Computed values

Compound & Space group & Case & Method & Remark & Result \\
\hline
Sn2Si3Ge5 & I-4m2 & -1.2% biaxial strain in the (001) plane & GFN1-xTB (tight binding) & - & energy relative to the unstrained structure 2.141 meV/atom; average in-plane stress (σ$_{xx}$ + σ$_{yy}$)/2 (tensile > 0) -1.169 GPa \\
ordered ZnS$_{0.625}$Se$_{0.375}$ & P3m1, trigonal & +2% biaxial strain in the (0001) plane & Stillinger-Weber (force field) & - & energy relative to the unstrained structure 6.896 meV/atom; average in-plane stress (σ$_{xx}$ + σ$_{yy}$)/2 (tensile > 0) 2.619 GPa \\
NbMoTe$_4$ & - & two-dimensional crystal, +1% biaxial strain in its plane & GGA-PBE & - & energy relative to the unstrained structure 2.279 meV/atom; mean in-plane 2D stress (positive = tensile) 0.968 N/m \\
trigonal K$_2$GeF$_6$ & - & +0.5% uniaxial strain along [0001] & GGA-PBEsol & - & energy relative to the unstrained structure -0.069 meV/atom; σ$_{uniaxial}$ (tensile > 0) 0.199 GPa \\
ordered Ge$_{0.9}$Si$_{0.1}$ & R3m, rhombohedral & -0.5% biaxial strain in the (0001) plane & Tersoff (force field) & - & energy relative to the unstrained structure 0.667 meV/atom; average in-plane stress (σ$_{xx}$ + σ$_{yy}$)/2 (tensile > 0) -0.960 GPa \\
ordered In$_{0.5}$Ga$_{0.5}$Sb$_{0.75}$P$_{0.25}$ & R3m, rhombohedral & +2% biaxial strain in the (0001) plane, other dimensions held & PET-OMat-S (machine-learned potential) & - & energy relative to the unstrained structure 7.264 meV/atom; average in-plane stress (σ$_{xx}$ + σ$_{yy}$)/2 (tensile > 0) 1.815 GPa \\
CaSnO2 & - & sheet, +0.8% biaxial strain in its plane & GGA-PBE & - & energy relative to the unstrained structure 0.572 meV/atom; mean in-plane 2D stress (positive = tensile) 0.347 N/m \\
ordered In$_{0.5}$Ga$_{0.5}$As$_{0.5}$Sb$_{0.5}$ & Pmm2, orthorhombic & -0.75% uniaxial strain along [010] & GGA-PBEsol & - & energy relative to the unstrained structure 0.422 meV/atom; σ$_{uniaxial}$ (tensile > 0) -0.594 GPa \\
Ba2SrTi3O9 & Cm & +1% biaxial strain in the (001) plane, other dimensions held & GGA-PBE & - & energy relative to the unstrained structure 1.790 meV/atom; average in-plane stress (σ$_{xx}$ + σ$_{yy}$)/2 (tensile > 0) 2.543 GPa \\
ZB InAs & - & +1.5% biaxial strain in the (110) plane & SevenNet-l3i5 (machine-learned potential) & - & energy relative to the unstrained structure 3.591 meV/atom; average in-plane stress (σ$_{xx}$ + σ$_{yy}$)/2 (tensile > 0) 1.291 GPa \\
Na2Si2O5 & P4/mmm & +1% biaxial strain in the (100) plane, other dimensions held & r2SCAN meta-GGA & - & energy relative to the unstrained structure 1.618 meV/atom; average in-plane stress (σ$_{xx}$ + σ$_{yy}$)/2 (tensile > 0) 2.615 GPa \\
Li$_7$Mg & P$\bar{6}$m2, hexagonal & +2.4% biaxial strain in the (0001) plane & DFT-LDA & doubtful: the k-mesh, or the interpolation on it, may be too coarse & energy relative to the unstrained structure 2.165 meV/atom; average in-plane stress (σ$_{xx}$ + σ$_{yy}$)/2 (tensile > 0) 0.851 GPa \\
ScInGa$_2$O$_6$ & P$\bar{3}$m1, trigonal & -1% biaxial strain in the (10-10) plane & GGA-PBEsol & - & energy relative to the unstrained structure 2.193 meV/atom; average in-plane stress (σ$_{xx}$ + σ$_{yy}$)/2 (tensile > 0) -2.812 GPa \\
ordered Sn$_{0.5}$Si$_{0.5}$C & P$\bar{4}$m2, tetragonal & -0.5% biaxial strain in the (100) plane & DFT-LDA & - & energy relative to the unstrained structure 0.895 meV/atom; average in-plane stress (σ$_{xx}$ + σ$_{yy}$)/2 (tensile > 0) -2.169 GPa \\
ordered W$_{0.75}$Mo$_{0.25}$O$_3$ & I4mm, tetragonal & -2.4% uniaxial strain along [110] & GGA-PBEsol & - & energy relative to the unstrained structure 5.605 meV/atom; σ$_{uniaxial}$ (tensile > 0) -5.211 GPa \\
ordered CdS$_{0.5}$Se$_{0.5}$ & P$\bar{4}$m2, tetragonal & +3% biaxial strain in the (110) plane & Stillinger-Weber (force field) & - & energy relative to the unstrained structure 14.62 meV/atom; average in-plane stress (σ$_{xx}$ + σ$_{yy}$)/2 (tensile > 0) 2.866 GPa \\
ZnSiN$_2$ & P2$_1$/c, monoclinic & -0.5% biaxial strain in the (001) plane & SevenNet-l3i5 (machine-learned potential) & - & energy relative to the unstrained structure 0.531 meV/atom; average in-plane stress (σ$_{xx}$ + σ$_{yy}$)/2 (tensile > 0) -1.524 GPa \\
BeIBr & Ima2 & -3.6% biaxial strain in the (001) plane, other dimensions held & r²SCAN+D3(BJ) & - & energy relative to the unstrained structure 8.350 meV/atom; average in-plane stress (σ$_{xx}$ + σ$_{yy}$)/2 (tensile > 0) -1.303 GPa \\
Ge$_5$SiP$_6$ & - & two-dimensional crystal, +1.2% biaxial strain in its plane & GGA-PBEsol & - & energy relative to the unstrained structure 2.691 meV/atom; mean in-plane 2D stress (positive = tensile) 1.143 N/m \\
Hf2SeSF4 & P4/mmm & +1.8% shear strain between [001] and [110] & GGA-PBE & - & energy relative to the unstrained structure 0.535 meV/atom; shearing stress 0.441 GPa \\
ordered Sc$_{0.8}$In$_{0.2}$N & R$\bar{3}$m, rhombohedral & -0.75% biaxial strain in the (10-10) plane & PET-MAD-S 1.6 (machine-learned potential) & - & energy relative to the unstrained structure 1.814 meV/atom; average in-plane stress (σ$_{xx}$ + σ$_{yy}$)/2 (tensile > 0) -3.474 GPa \\
SrY2CoO5 & Immm & +1.2% biaxial strain in the (001) plane & PET-OMat-S (machine-learned potential) & - & energy relative to the unstrained structure 2.677 meV/atom; average in-plane stress (σ$_{xx}$ + σ$_{yy}$)/2 (tensile > 0) 2.682 GPa \\
LuLaRu$_6$Si$_4$ & P6/mmm, hexagonal & -3% biaxial strain in the (0001) plane, other dimensions held & r2SCAN meta-GGA & doubtful & energy relative to the unstrained structure 41.55 meV/atom \\
willemite-II Si$_3$N$_4$ & - & +1.12% shear strain between [001] and [110] & GGA-PBE & - & energy relative to the unstrained structure 0.813 meV/atom; shearing stress 2.354 GPa \\